Computed values

Within RPBE + harmonic transition-state theory on rescaled rev-vdW-DF2 geometries and vibrations, outward diffusion of B at the W(110) surface (1.8 B atoms/nm², from its most stable site up to 2.15 Å deep to that on the surface) (remark: not checked against measurements; a lower route may have been missed) is found to have a log10 k (k in s⁻¹) at 200 °C of -1.1, a log10 k (k in s⁻¹) at 300 °C of 1.4 and a log10 k (k in s⁻¹) at 400 °C of 3.2.
near-interfacial oxygen vacancy in the Al2SiO5/GaN(0001) system (3.3 Å into amorphous Al2SiO5 from interface 1 (Ga face, (0001), of GaN against Al2SiO5), site bonded to 2 Al + 1 Si) was studied in TASK (remark: one site in one model; one charge is only metastable; includes a wider rearrangement of the stack; not converged with the cell's size; a lower structure may be missing; the same calculation in HSE06 missed its lab check), where its +2/+1 CTL relative to the GaN VBM equals 4.33 eV.
The band of the antisymmetric Al-C stretch of CH3 bonded to Al (the lower in wavenumber of 2 such; 2 modes per cell) at the reacting site after the step O-SiMe3* + Al2Me6 → O-Al2Me5* + SiMe4 (earlier: SiMe3(NMe2) binds at O-H and loses NMe2 as HNMe2) on hydroxyl-terminated α-Al2O3(0001) (15.3 μ-OH/nm²) (cell area 1.4 nm²) was studied in rev-vdW-DF2 (remark: the product may have lower forms), where its average length of the stretching bonds equals 2.012 angstrom.
The (Si_Al–Ti_Al) defect complex in aluminum nitride (ground-state configuration in each charge state) was studied in DFT (r2SCAN) (remark: not checked against measurements), where its relaxation volume for q = -1, E_F at the VBM equals 5.2 Å3, its relaxation volume in charge state -1 with the Fermi level at the conduction band minimum equals -1.5 Å3, its change in formation energy per unit tensile biaxial strain in the (001) plane for charge state -1 with the Fermi level at the valence band maximum equals -268 meV/%, its minimum ∂E_form/∂ε over orientations, uniaxial tension along [100] with lateral relaxation, charge state -1, Fermi level at E_v equals -110 meV/% and its max ∂E_form/∂ε for [100] uniaxial stress, tension positive, maximum taken over orientations, charge state q = -1, ε_F = VBM equals -78 meV/%.